Ni2C [P42/mnm, #136], constrained to the Ni2N lattice
functional: LDA (VWN)
density of states within about 0.2 eV of the Fermi level: 0.332 states/eV per atom

NbPt [Pm-3m]
functional: WC
density of states within about 0.2 eV of the Fermi level: 1.491 states/eV per atom
mean Fermi velocity: 4.491 10⁵ m/s

BAl3N2P2 [P3m1]
functional: vdW-DF-cx
density of states within about 0.2 eV of the Fermi level: 0.141 states/eV per atom

ZrTaPt8 [Cmmm, #65]
functional: optB88-vdW
remark: doubtful: the k-mesh, or the interpolation on it, may be too coarse
density of states within about 0.2 eV of the Fermi level: 1.216 states/eV per atom

InSbSTe2 [Cm, #8]
functional: SCAN
density of states within about 0.2 eV of the Fermi level: 0.440 states/eV per atom

ZnRhTe [F-43m, #216], under biaxial strain of +2.4% in the (110) plane, other dimensions fixed
functional: DFT (PBEsol)
density of states within about 0.2 eV of the Fermi level: 0.502 states/eV per atom
mean Fermi velocity: 5.894 10⁵ m/s
energy relative to the unstrained cell: 15.81 meV/atom
mean in-plane stress, positive in tension: 5.434 GPa

Ta2Mo5 [C2/m, #12]
functional: OFR2
density of states within about 0.2 eV of the Fermi level: 0.503 states/eV per atom

Sn3S2Se2Te2 [P3m1]
functional: vdW-DF
density of states within about 0.2 eV of the Fermi level: 0.243 states/eV per atom

AuAg4Zn4 [I4/mmm, #139]
functional: optB86b-vdW
density of states within about 0.2 eV of the Fermi level: 0.288 states/eV per atom

CoB [Pnma, #62], shear strain of +3% between the [100] and [010] directions
functional: r2SCAN meta-GGA
remark: doubtful: the average over energy may be far from the value at the Fermi level itself, and can even change the other way
density of states within about 0.2 eV of the Fermi level: 0.188 states/eV per atom

VReTe4 [Cm, #8], at 4 GPa
functional: MVS
density of states within about 0.2 eV of the Fermi level: 0.372 states/eV per atom

Ti3Ru4 [I4/mmm, #139], constrained to the Ti3Cu4 lattice
functional: r2SCAN meta-GGA
density of states within about 0.2 eV of the Fermi level: 0.862 states/eV per atom

HfSnS2Te2 [P-3m1, #164], under biaxial strain of -1% in the (0001) plane
functional: rev-vdW-DF2
density of states within about 0.2 eV of the Fermi level: 0.221 states/eV per atom
mean in-plane stress, positive in tension: -1.083 GPa

Ti4O5 [I4/m, #87], under biaxial strain of +2% in the (001) plane
functional: HSE06 hybrid DFT
density of states within about 0.2 eV of the Fermi level: 0.328 states/eV per atom
energy relative to the unstrained cell: 11.45 meV/atom
mean in-plane stress, positive in tension: 8.620 GPa

cubic perovskite CaVO3, constrained to the SrVO3 lattice
functional: r2SCAN meta-GGA
density of states within about 0.2 eV of the Fermi level: 0.297 states/eV per atom
spin polarisation near the Fermi level: 95.08 %
largest spin moment on one atom: 0.884 μB

RuPd3Ge4 [Pm, #6]
functional: r2SCAN meta-GGA
density of states within about 0.2 eV of the Fermi level: 0.339 states/eV per atom